DFT results

Within r2SCAN+rVV10, the reaction SiH2(g) + Cl* → SiH2Cl* (insertion in a surface bond) at a surface Si atom on Cl/Si(110) (1.25 nm² supercell) (remark: includes the strain of a crowded layer) is found to have a product-state bond length of the newly formed Si–Si bond of 2.43 Å and a Si-Cl bond length of the newly formed bond in the product of 2.05 Å.